First-principles data

Formula  Case  Theory  Remark  W–O bond length [Å]  d$_{min}$(W–W) [Å]  W-W bond length (max) [Å]  r(W_surf–C_ads) [Å]
W(110)-(2×1) with 0.5 ML of O in threefold hollow sites  surface W atom (bonded to O and 10 W, and to C of the adsorbate; 1.1 Å below the adsorbate-free surface's top heavy atom) beside the adsorbed product of the step ZnEt2 → ZnEt* + Et*, coverage 0.88 per nm²  r2SCAN+rVV10  the product may have lower forms  2.08  2.61  3.26  2.26